First-principles data

| Compound | Case | Theory | Remark | Result |
|---|---|---|---|---|
| the reactant complex of the gas-phase protolysis TaF5 + HCOOH → Ta(HCOO)F4 + HF | singlet | ωB97M-V//ωB97X-D3(BJ) | not checked against measurements | enthalpy change from the free reactants at 298 K -112.6 kJ/mol |
| hexagonal wurtzite AlN having Ca on 12.5% of its cation sites and compensating vacancies on 4.17% of its N sites | σ = 0, single SQS configuration, Al42Ca6N46 | r2SCAN+rVV10 | - | effective coordination of Al atoms 3.9; average length of bonds to Al 1.895 Å; effective coordination of Ca atoms 3.4; average length of bonds to Ca 2.259 Å; effective coordination of N atoms 3.7; average length of bonds to N 1.904 Å |
| *CH2N → *HCN + *H over Ru(0001) | - | optB88-vdW//rev-vdW-DF2 | not checked against measurements | surface reaction energy ΔE, each adsorbate in its own cell 0.24 eV |
| an isolated pair of neutral Sb and Re atoms | lowest electronic state found, relative to the separate atoms | scalar-relativistic r2SCAN | not checked against measurements | V(r = 0.9 Å) 467.8 eV; V(r = 1 Å) 297.2 eV |